Simulation summary

GGA-PBEsol predicts that CuPt5 in No. 65 has a bulk modulus of 270 GPa.

MACE-MPA-0 (machine-learned potential) gives Al2Ti6C in No. 225 a bulk modulus of 145 GPa.

PET-OMAD-S (machine-learned potential) predicts that Nb3Mo2Ru in P4/mmm has a bulk modulus of 215 GPa.

MACE-MPA-0 (machine-learned potential) gives InNa2SbI5Br in No. 1 a bulk modulus of 12 GPa.

optB88-vdW gives GaAgP2Se4S2 in No. 5 a bulk modulus of 29 GPa.

GGA-PBEsol predicts that K2TeO4 in No. 139 has a bulk modulus of 70 GPa.

PET-MAD-S 1.6 (machine-learned potential) gives GaZnHf2 in No. 123 a bulk modulus of 109 GPa.

GGA-PBEsol gives Al3As2N in Cmc21 a bulk modulus of 102 GPa.

HSE gives ScSbSe in No. 129 a bulk modulus of 61 GPa.

HSE gives Ag4PdY in No. 216 a bulk modulus of 92 GPa.

PET-OMat-S (machine-learned potential) gives NiSiP2 in No. 115 a bulk modulus of 105 GPa.

PET-OMat-S (machine-learned potential) predicts that Pd2LaCaAs2 in No. 164 has a bulk modulus of 75 GPa.

GGA-PBEsol gives AuGeP in No. 156 a bulk modulus of 111 GPa.

GGA-PBEsol gives Ga3Al3Ni2Ru4 in No. 139 a bulk modulus of 204 GPa.

PET-MAD-S 1.6 (machine-learned potential) gives BaSiF6 in No. 225 a bulk modulus of 53 GPa.

PET-OMat-S (machine-learned potential) predicts that BiInAu in No. 186 has a bulk modulus of 51 GPa.

GGA-PBEsol predicts that Mg2Ca2AsSe2Cl in No. 44 has a bulk modulus of 48 GPa.

PET-OMat-S (machine-learned potential) predicts that WV2C2 in No. 160 has a bulk modulus of 262 GPa.

GGA-PBEsol predicts that Sc2SeTe in R3m has a bulk modulus of 78 GPa.

HISS+SOC gives SnSrP2O8 in No. 147 a bulk modulus of 51 GPa.

PET-MAD-S 1.6 (machine-learned potential) gives InAg2MgBa in No. 119 a bulk modulus of 47 GPa.

GGA-PBEsol predicts that BiOsSb in No. 31 has a bulk modulus of 128 GPa.

PET-OMat-S (machine-learned potential) predicts that V4CrFe in P4/mmm has a bulk modulus of 200 GPa.

GGA-PBEsol predicts that PtLaSi2 in No. 166 has a bulk modulus of 123 GPa.

PET-MAD-S 1.6 (machine-learned potential) predicts that CuPtPS2 in No. 36 has a bulk modulus of 112 GPa.

PET-OMAD-S (machine-learned potential) gives Ta3Te in No. 223 a bulk modulus of 185 GPa.

GGA-PBEsol predicts that V2PdSi2 in Immm has a bulk modulus of 193 GPa.

GGA-PBEsol predicts that rock salt GaP has a bulk modulus of 100 GPa. When GaP (zincblende, F-43m) is measured, the bulk modulus is 88.7 GPa.

PET-MAD-S 1.6 (machine-learned potential) gives Zr2CAs in No. 160 a bulk modulus of 149 GPa.

PET-MAD-S 1.6 (machine-learned potential) predicts that Zn3MgSe2STe in No. 6 has a bulk modulus of 56 GPa.

GGA-PBEsol gives Ag2ThSr2S5 in No. 12 a bulk modulus of 53 GPa.

PET-OMat-S (machine-learned potential) gives MgLiNaTe2 in No. 156 a bulk modulus of 23 GPa.